First-principles data

PBEsol predicts that HfTi6Sn4 (No. 166) has an electronic density of states near the Fermi level (within about 0.4 eV) of 1.019 states/eV per atom, a Voigt–Reuss–Hill shear modulus of 42.98 GPa, a modulus of elasticity (Hill average) of 115.2 GPa, an elastic tensor component C11 of 193.2 GPa, an elastic tensor component C12 of 88.07 GPa and an elastic tensor component C13 of 63.58 GPa.

BEEF-vdW predicts that a Ni atom occupying a Pd lattice site in ZrPdIn5 (No. 123) (1 of 4 replaced) has an electronic density of states near the Fermi level (within about 0.4 eV) of 0.540 states/eV per atom.